DFT results

Q: What does r²SCAN give for a Ga atom (bonded to 4 O; 3.96 Å from the defect) at an O vacancy (charge +2; the missing O was bonded to 2 In, 1 Ga and 1 Zn; nearest metals Zn at 2.2 Å, In at 2.5 Å, In at 2.6 Å, Ga at 3.0 Å and Ga at 3.3 Å) in amorphous InGaZnO4 of low density (5.53 g/cm³) (remark: such values missed their lab check; a learned potential made the glass; includes a lasting rearrangement of the glass)?
A: The ⁷¹Ga C_Q is -17.7 MHz and the electric-field-gradient (EFG) asymmetry η is 0.51.

Q: What does HSE06 on r2SCAN+rVV10 geometries give for tetragonal (P42/nmc) ZrO2 with Si on 6.25% of the cation sites (clamped to the polar phase's (111) plane at -2% biaxial strain, in its own lowest orientation, one quasi-random Zr30Si2O64 cell) (remark: not checked against measurements)?
A: The calculated Eg (counting any defect levels) is 5.70 eV.